DFT results

According to HSE06 hybrid DFT, monoclinic Cs2MgCd2Se4 (cesium magnesium cadmium selenide) in #12 has a calculated direct band gap of 2.60 eV and a bandgap calculated with spin–orbit coupling (SOC) of 2.52 eV.
At the HSE06 hybrid DFT level, Cs3Ge2Cl9 in P3m1 shows a calculated direct band gap of 2.50 eV and a bandgap calculated with spin–orbit coupling (SOC) of 2.32 eV.
At the HSE06 hybrid DFT level, monoclinic GaYRb2Si4O12 in #15 shows a calculated direct band gap of 6.00 eV and a bandgap calculated with spin–orbit coupling (SOC) of 6.00 eV.
At the HSE06 hybrid DFT level, orthorhombic Na3Ca2TaO6 (sodium calcium tantalum oxide) in #70 shows a calculated direct band gap of 5.98 eV, a bandgap calculated with spin–orbit coupling (SOC) of 5.92 eV and a calculated direct gap E_g,dir with spin-orbit coupling included of 5.93 eV.
At the HSE06 hybrid DFT level, orthorhombic Zn4CdTe4S in #44 shows a calculated direct band gap of 2.02 eV, a bandgap calculated with spin–orbit coupling (SOC) of 1.79 eV and a calculated direct gap E_g,dir with spin-orbit coupling included of 1.79 eV.
According to HSE06 hybrid DFT, SrScCmO4 in Cmc21 has a calculated direct band gap of 4.96 eV and a bandgap calculated with spin–orbit coupling (SOC) of 4.61 eV.
At the HSE06 hybrid DFT level, monoclinic V2O5H2 in #12 shows a calculated direct band gap of 2.63 eV.
At the r2SCAN meta-GGA level, orthorhombic Cs4Zn2PbGe (cesium zinc lead germanide) in #38 shows a calculated direct band gap of 0.63 eV and a bandgap calculated with spin–orbit coupling (SOC) of 0.60 eV.
At the HSE06 hybrid DFT level, C2H3O3PPb in R-3 shows a calculated direct band gap of 5.11 eV, a bandgap calculated with spin–orbit coupling (SOC) of 5.00 eV and a calculated direct gap E_g,dir with spin-orbit coupling included of 5.00 eV.
At the HSE06 hybrid DFT level, tetragonal Ba2AgInO4 (barium silver indium oxide) in #123 shows a calculated direct band gap of 3.20 eV and a bandgap calculated with spin–orbit coupling (SOC) of 2.48 eV.
At the HSE06 hybrid DFT level, triclinic CsPtS2O8 in #2 shows a calculated direct band gap of 1.82 eV.
At the HSE06 hybrid DFT level, monoclinic Zn3PAt3 in #6 shows a calculated direct band gap of 2.11 eV, a bandgap calculated with spin–orbit coupling (SOC) of 1.30 eV and a calculated direct gap E_g,dir with spin-orbit coupling included of 1.30 eV.
According to HSE06 hybrid DFT, trigonal NaEuGdH6 (sodium europium gadolinium hydride) in #143 has a calculated direct band gap of 1.72 eV.
At the HSE06 hybrid DFT level, Cs7NaSi8 in Pa-3 shows a calculated direct band gap of 2.24 eV and a bandgap calculated with spin–orbit coupling (SOC) of 2.14 eV.
According to HSE06 hybrid DFT, Rb3LaCe2S6 in C2/m has a calculated direct band gap of 3.01 eV.
According to GW (G0W0@r2SCAN), monoclinic Sr2Sc2O5 (strontium scandium oxide) in #12 has a calculated direct band gap of 5.86 eV, a Z_VBM of 0.76, a Z(CBM) of 0.84, a bandgap calculated with spin–orbit coupling (SOC) of 5.80 eV and a calculated direct gap E_g,dir with spin-orbit coupling included of 5.86 eV.
At the r2SCAN+rVV10 level, triclinic C32H26CoF6N2O6 in #2 shows a calculated direct band gap of 1.49 eV.
According to r2SCAN+rVV10, triclinic C17H18N4S in #2 has a calculated direct band gap of 2.54 eV.
At the HSE06 hybrid DFT level, monoclinic Tl3Sr2NpS6 (thallium strontium neptunium sulfide) in #12 shows a calculated direct band gap of 1.44 eV.
According to HSE06 hybrid DFT, triclinic CrV3S6 (chromium vanadium sulfide) in #1 has a calculated direct band gap of 0.80 eV.
According to r2SCAN meta-GGA, Na8TiAs4 in Fd-3m has a calculated direct band gap of 1.66 eV.
At the HSE06 hybrid DFT level, orthorhombic Na4CoAuO5 (sodium cobalt gold oxide) in #63 shows a calculated direct band gap of 3.86 eV and a bandgap calculated with spin–orbit coupling (SOC) of 3.81 eV.
At the r2SCAN+rVV10 level, triclinic C16H12ClNO3 in #2 shows a calculated direct band gap of 2.65 eV.
According to HSE06 hybrid DFT, trigonal TiSrTeO6 in #149 has a calculated direct band gap of 4.49 eV, a bandgap calculated with spin–orbit coupling (SOC) of 4.30 eV and a calculated direct gap E_g,dir with spin-orbit coupling included of 4.49 eV.